First-principles data

Formula  System  Functional  Remark  Result
dried amorphous SiO2, with strained, exposed Si and 1.4 free OH per nm²  N atom (bonded to 2 H and N, and to Si of the surface) of intact adsorbed N2H4, coverage 0.69 per nm²  r2SCAN ΔSCF on r2SCAN+rVV10 geometries  not checked against measurements; one small patch, and a learned potential made the glass; the surface is metastable, as it has a lower form  N 1s binding energy minus that of N bonded to 2 H and N in gaseous N$_2$H$_4$ 2.49 eV; initial-state N 1s binding energy shift with respect to N bound to 2 H and another N in gaseous N$_2$H$_4$ 3.78 eV; final-state contribution to the N 1s core-level shift relative to N bonded to 2 H and N in gas-phase N$_2$H$_4$ -1.29 eV
β-Si3N4(0001) with 6.0 NH2 and 6.0 NH per nm²  N atom (in C2H11AlHfN3; bonded to 2 H and Hf; accepting an H bond from N) of the adsorbed product of the step Hf-N-H* + AlMe3 → Hf-N-AlMe2* + CH4 (earlier: HfCl4 binds at N-H and loses Cl as HCl, then NH3 replaces the grafted group's Cl with NH2, releasing HCl (three times)), coverage 0.67 per nm²  HSE06 ΔSCF on r2SCAN+rVV10 geometries  not checked against measurements; the product may have lower forms  N 1s binding energy shift relative to N bonded to 3 H in gas-phase NH$_3$ -4.81 eV